Calculated properties

| Crystal | Space group | Method | Conduction-band effective mass [m_e] |
|---|---|---|---|
| Rb2TeSeS4 | P1 | DFT (r2SCAN) | 0.82 |